We ran r²SCAN with HSE06 band edges on a film of MoSi2 on diamond(001) (remark: this method failed its lab check) and found that its E_c − E_F at the interface is 4.60 eV and its E_F − E_v at the interface is 0.70 eV.

We ran r²SCAN+rVV10 with HSE06 band edges on K(110)/HfPdSn(110) (remark: this method failed a lab check: a barrier's change between two metals on one substrate) and found that its E_c − E_F at the interface is 0.30 eV and its E_F − E_v at the interface is 0.28 eV.